DFT results

A surface Ta atom (bonded to H and 10 Ta; level with the adsorbate-free surface's top heavy atom; one of 2 alike) beside reacted GaEt3 (split into C2H5Ga (on Ta), C2H5 (on Ta), C2H4 (on Ta) and H (on Ta)) on bare Ta(110) (coverage 0.81 per nm²) was studied in r²SCAN+rVV10 (remark: other products may be lower), where its bond length Ta-H equals 2.00 Å, its shortest bond length Ta-Ta equals 2.78 Å and its longest bond length Ta-Ta equals 3.31 Å.
the reaction Cu(P(CH3)3)(acac)* → Cu(acac)* + P(CH3)3* on Al/Cu-terminated η2-CuAl(001) (axes b < c < a) (acac: acetylacetonate) was studied in r²SCAN+rVV10//rev-vdW-DF2 (remark: the same calculation in rev-vdW-DF2 missed its lab check), where its activation barrier from the adsorbed reactant equals 0.80 eV and its energy of the transition state relative to the gas-phase reactant equals -2.80 eV.
An O atom (in C12H28HfO4; bonded to C and Hf, and to Si of the surface) of reacted Hf(OiPr)4 (split into C9H21HfO3 (on O) and C3H7O (on Si)) on SiO2 (amorphous, Si-CH3 coverage 4.1 nm⁻²) (surface coverage 0.34 nm⁻²) was studied in HSE06 ΔSCF on r²SCAN+rVV10 geometries (remark: its lab check passed, but had no case like this; one small patch, and a learned potential made the glass; other products may be lower), where its core-level O 1s binding energy (from the vacuum level of the adsorbate-free surface, calibrated to one measured line) equals 537.60 eV and its core-level O 1s binding-energy shift (relative to the substrate's own line) equals 0.32 eV.
Within r²SCAN molecular dynamics, one impact of a neutral 5 eV H atom on rearranged form of bare β-Si3N4(0001) (incident along the normal, on a line that passes 1.78 Å from N 0.8 Å below the top and 0.46 Å from Si 1.9 Å below the top, slab at 0 K, depths below the host's highest atom, negative above it) (remark: one trajectory, not a mean) is found to have a gain in potential energy (at 0.3 fs) of -0.06 eV, a gain in potential energy (at 2.3 fs) of -0.09 eV, a gain in potential energy (at 4.3 fs) of 0.01 eV, a gain in potential energy (at 6.4 fs) of 0.75 eV, a gain in potential energy (at 8.7 fs) of 4.15 eV and a gain in potential energy (at 10 fs) of 2.62 eV.
Within RPBE//r²SCAN+rVV10, the reaction H(surface) + HF(g) → F(surface) + H2(g) on diamond(111), with one H on each top C atom, after replacing 1.1 H per nm² by F (0.88 nm² surface cell) (remark: r2SCAN+rVV10 missed its lab check on metals) is found to have a mean reaction energy (from zero up to this coverage) of 0.84 eV.
Within r²SCAN ΔSCF on r²SCAN+rVV10 geometries, a C atom (in C5H13AlO; bonded to 3 H and C; one of 2 alike) of reacted AlMe2(OiPr) (turned into C5H14AlO2 (with OH from the slab, on Si)) on Si0.5Ge0.5(100) with all dimers as OH–Si–Ge–H, alternating in orientation along the row (surface coverage 0.82 nm⁻²) (remark: not checked against measurements; one random arrangement of the alloy; other products may be lower) is found to have a core-level C 1s binding-energy shift (relative to C bonded to 3 H and C in gaseous AlMe2(OiPr)) of -1.33 eV, an initial-state part of the C 1s shift (relative to C bonded to 3 H and C in gaseous AlMe2(OiPr)) of 0.41 eV and a final-state (screening) part of the C 1s shift (relative to C bonded to 3 H and C in gaseous AlMe2(OiPr)) of -1.74 eV.
the aqueous cleavage of the Si-Si bond of SiF3-SiH2PH2 (a cluster model of phosphorus-doped silicon) by HF2⁻ (3 further explicit waters, etchant at 1 mol/L, an alternative to the lowest path found, associative path) was studied in PBE0-D3(BJ)/SMD//B3LYP-D4 (remark: this method missed its lab check; rough, as a constrained structure stands in for a saddle), where its Gibbs energy barrier at 25 °C (largest rise from the reactants or any minimum reached first) equals 61.4 kJ/mol.
An ordered monolayer of the silanetriol C7H10O3Si (O-H* + R-Si(OH)3 → O-Si(OH)2R* + H2O, R = benzyl) on OH-terminated 4H-SiC(0001), one OH per outermost Si atom was studied in BEEF-vdW on rev-vdW-DF2 geometries (remark: this kind of calculation missed its lab check; on the hexagonally stacked one of this polytype's two terraces; the silanes aren't cross-linked), where its packing density with the lowest energy per molecule (out of 3.49, 4.07 and 4.88) equals 3.49 molecules/nm².
A W substitutional on In paired with a Zn-on-Ga antisite (WIn–ZnGa) in InGaZnO4 in P2/m (with an ordered cation distribution, In sublattice site surrounded by 6 O at 2.19 Å on average, net spin moment 1 μB when the charge is +1 and 2 μB when it is 0, in a metastable geometry when it is +1) was studied in DD-r²SCAN (remark: such values missed their lab check), where its relaxation energy (charge +1, from the geometry of charge 0) equals 0.99 eV, its Huang Rhys factor (charge +1, from the geometry of charge 0) equals 21, its effective phonon energy (charge +1, along the +1/0 configuration coordinate) equals 43 meV, its relaxation energy (charge 0, from the geometry of charge +1) equals 1.00 eV, its Huang Rhys factor (charge 0, from the geometry of charge +1) equals 21 and its effective phonon energy (charge 0, along the +1/0 configuration coordinate) equals 42 meV.
the metathesis reaction TaCl5 + In(CH3)3 → Ta(CH3)Cl4 + In(CH3)2Cl in the gas phase was studied in PBE0-D3(BJ)//ωB97X-D3(BJ) (remark: not checked against measurements), where its reaction enthalpy at 298 K equals -33.8 kJ/mol.
Within hybrid DFT (HSE06), an added Al atom (bonded to 4 O at 1.75 to 1.85 Å; 0.9 Å into the orthorhombic Hf0.5Zr0.5O2 from the interface) at an O vacancy with 2 Al in place of Zr and Hf beside it (charge 0; 1.2 Å into the orthorhombic Hf0.5Zr0.5O2 from the interface) in a stack of orthorhombic Hf0.5Zr0.5O2(100) on amorphous SiO2 (remark: one small model of the interface; the alloy is an ordered stand-in) is found to have an intrinsic-atomic-orbital (IAO) charge of Al (ground state) of 1.29 e.
Within DFT (r2SCAN), decohesion at a (100) layer of tellurium atoms substituting for molybdenum in Mo in Im-3m (2.52 Te atoms/nm² (1 per 4 primitive surface cells), charge-neutral supercell, cleaved between atomic layers 1.58 Å apart, Te on the relaxed cleavage surface) (remark: r2SCAN probably overstates the clean faces' magnetism) is found to have a Bader charge of Te of -0.59 e, a shortest Te-Mo distance of 2.934 Å and a height of Te above the outermost host atom of 0.53 Å.
Within ωB97M-V/C-PCM//B3LYP-D4, the breaking of the Si-N bond in a cluster model of SiCN, Si(OH)3-N(CH3)SiH3, on reaction with HF2⁻ in the aqueous phase (associative pathway, 3 additional explicit waters, etchant concentration 1 mol/L) (remark: this method missed its lab check; ωB97M-V's Si-N barriers are far below those from measured etch rates) is found to have a Gibbs energy barrier at 25 °C (largest rise from the reactants or any minimum reached first) of 56.6 kJ/mol and a log10 of the Eyring rate per bond in s⁻¹ (25 °C, 1 mol/L of etchant) of 2.9.
Within HSE06 ΔSCF on r²SCAN geometries, an In atom (with a share of the trapped electrons; neighbours O at 2.15, 2.17, 2.26 and 2.60 Å; nearest metal Zn at 2.61 Å; 3.01 Å from the defect) at interstitial H (charge -1; as a hydroxyl; nearest metals Zn at 2.4 Å, Zn at 2.5 Å, In at 2.7 Å, In at 3.0 Å and Zn at 3.1 Å) in amorphous In-Ga-Zn-O (In:Ga:Zn = 5:1:3) (remark: not checked against measurements; a learned potential made the glass; it may ionize in a larger cell; metals trap two of the electrons, and in HSE06 such forms are almost never as stable as charge +1; without the cell's charged background, about 0.2 eV higher per unit of positive charge) is found to have a core-level In 3d binding-energy shift (relative to its element's mean in the defect-free film) of -1.14 eV.
An In atom (bonded to 5 O at 2.07 to 2.29 Å) in amorphous In-Ga-Zn-O (In:Ga:Zn = 3:2:1) (pristine, quenched model 4) was studied in DFT (r2SCAN) (remark: such values missed their lab check, which had only other elements; a learned potential made the glass), where its quadrupole coupling C_Q of ¹¹⁵In equals 149 MHz and its field-gradient asymmetry η equals 0.75.
the aqueous cleavage of the Ga-O bond of Ga(OH)2(H2O)-OZn(OH)(H2O)2 (a cluster model of an oxide of In, Ga, Zn or Sn, such as IGZO or ITO) by H2O2 (keeping its O-O bond) (plus 3 explicit H2O, etchant conc. 1 M, route beginning with attachment of the incoming group to the metal) was studied in PBE0-D3(BJ)/SMD//B3LYP-D4 (remark: this method missed its lab check; includes the metal's uptake of water; the metal may hold too few waters; forms with a further bridge, which can be much lower, were left out), where its Gibbs energy of the reactant complex relative to the separated reactants (25 °C) equals -13.1 kJ/mol, its Gibbs energy of the first transition state relative to the separated reactants (Ga-O forms and H transfer, 25 °C) equals 16.3 kJ/mol, its Gibbs energy of the intermediate relative to the separated reactants (with the bond whole and a new group other than water on the metal, 25 °C) equals 8.3 kJ/mol and its Gibbs energy of the second transition state relative to the separated reactants (Ga-O breaks, 25 °C) equals 38.9 kJ/mol.